Calculated properties

[DD-RSH-CAM] cubic perovskite SrTiO₃, bromine dopant on an oxygen site: nearest-neighbour Br–Ti distance, charge state +1 = 2.39 Å, off-center distance of the Br dopant, charge state +1 = 0.32 Å